CaNiBN (space group P4/nmm) by PBEsol -> DOS near E_F (about ±0.2 eV) 0.154 states/eV per atom, Hill-averaged shear modulus G_H 78.15 GPa, E_Hill 197.6 GPa, single-crystal elastic constant C11 219.4 GPa, single-crystal elastic constant C12 104.8 GPa, single-crystal elastic constant C13 92.13 GPa
L12 NbRh3 by GW (G0W0@PBE) -> DOS near E_F (about ±0.2 eV) 0.476 states/eV per atom, average v_F 5.547 10⁵ m/s
CuIn2SnBi (space group P3m1), fixed AuIn2SnBi cell by HSE06 -> DOS near E_F (about ±0.2 eV) 0.424 states/eV per atom
CdZr2N (space group R-3m), on the lattice of MgZr2N by MS-PBEl -> DOS near E_F (about ±0.2 eV) 0.593 states/eV per atom, average v_F 3.878 10⁵ m/s